When AlCsTe₄Zn₂ (#46) is calculated with HSEsol, the volume is 38.0 Å³ per atom.
When Al₃Ca₂Hf₂O₁₂Y (#142) is calculated with r²SCAN, the shear modulus is 84 GPa and the Young's modulus is 213 GPa.